| Formula | Space group | Case | Method | Remark | Result |
|---|---|---|---|---|---|
| SiGe (F-43m) with Tl on 3.12% of the Ge sites (7.3×10²⁰ cm⁻³) | - | ordered alloy, periodic array of neutral dopants, at the undoped r2SCAN lattice, no spin-orbit coupling | TASK on r2SCAN geometries | the same calculation in HSE06 missed its lab check | optical effective mass (undoped host with as many holes in rigid bands) 0.293 m_e; unscreened plasma energy (undoped host with as many holes in rigid bands) 1.86 eV |
| clean (001) surface of germanium with 2×1 periodicity | - | reaction Ga (adatom) + Ge (top layer) → Ga (top layer) + Ge (adatom) (incorporation of an adatom), 2.56 nm² cell | r2SCAN+rVV10 | - | mean length of the Ga atom's bonds to the host (as an adatom) 2.66 Å; mean length of the Ga atom's bonds to the host (in the top layer) 2.45 Å |
| the gas-phase dissociation CHF2Cl → CHF2 + Cl | - | - | B2GP-PLYP-D3(BJ)//ωB97X-D3(BJ) | not checked against measurements | bond dissociation energy at 0 K 3.53 eV |
| monoclinic HfO2 | P21/c, monoclinic | Ru interstitial (Ru_i), charge +1, spin 1/2, about Ci symmetry, nucleus: Hf with 7 O at 2.07 to 2.26 Å and 1 Ru at 2.52 Å, 2.52 Å from the atom with the most spin, mean of 2 alike | PBEsol on HSE06 geometries | hardly checked against measurements for such a metal; the isotropic part lacks core polarization | isotropic ¹⁷⁷Hf hyperfine coupling a -1.42 MHz; axial ¹⁷⁷Hf hyperfine coupling b (A∥ = a + 2b) 0.33 MHz |
| InGaZnO4 in the amorphous phase | - | Ga atom (bonded to 4 O; 3.61 Å from the defect) at an O vacancy (charge 0; the missing O was bonded to 2 In, 1 Ga and 1 Zn; nearest metals In at 1.9 Å, Zn at 2.0 Å, Ga at 2.0 Å, In at 2.1 Å and Zn at 3.3 Å) | LAK on r2SCAN geometries | such values missed their lab check; a learned potential made the glass | quadrupole coupling C_Q of ⁷¹Ga 14.5 MHz |
| amorphous In-Ga-Zn oxide (In:Ga:Zn = 3:1:2) | - | O atom (bonded to 2 In and 2 Zn at 1.94 to 2.18 Å), defect-free, quenched sample 1 | r²SCAN | such values missed their lab check; a learned potential made the glass | quadrupole coupling C_Q of ¹⁷O 2.13 MHz; field-gradient asymmetry η 0.77 |
| aqueous reaction Si(NH2)2(OH)-N(SiH3)2 + F⁻ (Si–N cleavage, SiN_x cluster model) | - | 3 further explicit waters, etchant at 1 mol/L, associative path | ωB97M-V/SMD//B3LYP-D4 | this method missed its lab check | Gibbs energy of the reactant complex relative to the separated reactants (25 °C) 16.5 kJ/mol; Gibbs energy of the first transition state relative to the separated reactants (Si-F forms, 25 °C) 46.4 kJ/mol; Gibbs energy of the intermediate relative to the separated reactants (adduct, 25 °C) 35.6 kJ/mol; Gibbs energy of the second transition state relative to the separated reactants (Si-N breaks, 25 °C) 86.6 kJ/mol; Gibbs energy of the product complex relative to the separated reactants (25 °C) 10.5 kJ/mol |
| clean Ru(0001) | - | reaction [C4H7O]* + Ru(tmm)(CO)3 → [C4H7O]Ru(tmm)(CO)2* + CO (Ru(tmm)(CO)3 = tricarbonyl(trimethylenemethane)ruthenium) at a full inhibitor layer of butanal (bound by butanal → C4H7O* + ½ H2; 3.8 per nm²), less one molecule per cell,, 1.57 nm² cell, gas at 10 Pa | transition-state theory on optB88-vdW//r2SCAN+rVV10 | not checked against measurements; from a constrained structure, not a true saddle; with estimated vibrations | log10 of the rate constant of the reaction from the adsorbed state in s⁻¹ (250 °C) 11.6; log10 of the reverse rate constant in s⁻¹ (250 °C) 6.3; log10 of the reaction probability per collision (250 °C) -4.1 |